| Compound | Space group | Case | Functional | Remark | First (lowest) phonon-scattering resonance frequency, from phase shifts, whether sharp or broad [THz] |
|---|---|---|---|---|---|
| zinc blende silicon carbide | - | Ga substitutional on C, +1 charge state with 2 unpaired e⁻ | r2SCAN + T-matrix | not checked against measurements; the defect's scattering is probably a little low; a charged defect's resonance can depend on the cell's size; leaves out scattering by the defect's spin or reorientation; rough, as its electronic state depends on the k-points | 4.0 |
| C | Fd-3m | Er on C's site, charge +1 | r2SCAN + T-matrix | not checked against measurements; rough, as its electronic state depends on the k-points; its structure depends on the supercell's size | 2.7 |
| cubic BN (boron nitride) | F-43m, no. 216 | Fe substitutional on B, q = +1 | PBEsol (partly with r2SCAN force constants) + T-matrix | not checked against measurements; the defect's scattering is probably a little low; a charged defect's resonance can depend on the cell's size; from a small supercell, whose images affect the defect strongly | 7.6 |
| β-Ga2O3 | C2/m | B on Ga's site, tetrahedral Ga site, neutral, B relaxed off the site | HSE06 (partly with r2SCAN force constants) + T-matrix | not checked against measurements | 5.8 |
| zinc-blende GaAs | F-43m | Ca on Ga's site, charge -1 | HSE06 (partly with r2SCAN force constants) + T-matrix | not checked against measurements; the defect's scattering is probably a little low; a charged defect's resonance can depend on the cell's size; from a small supercell, whose images affect the defect strongly | 1.4 |
| wurtzite AlN | P63mc | Au on Al's site, charge +1, 3 unpaired electrons | PBEsol (partly with r2SCAN force constants) + T-matrix | not checked against measurements; the defect's scattering is probably a little low; a charged defect's resonance can depend on the cell's size; leaves out scattering by the defect's spin or reorientation; from a small supercell, whose images affect the defect strongly | 2.2 |
| ZnInGaO4 | R3m | vacancy on In's site, ordered model, charge -3 | r2SCAN + T-matrix | not checked against measurements; the defect's scattering is probably a little low; a charged defect's resonance can depend on the cell's size; the real, disordered material conducts heat much less well; a lower structure may have been missed; this charge state may not be the stable one | 3.0 |
| zinc blende Ge0.5Si0.5 | - | W substitutional on Si, ordered structure, charge state -1, 1 unpaired electron | r2SCAN + T-matrix | not checked against measurements; leaves out scattering by the defect's spin or reorientation; the real, disordered material conducts heat much less well; the force constants are rough; sensitive to a small gap between the defect's levels | 1.9 |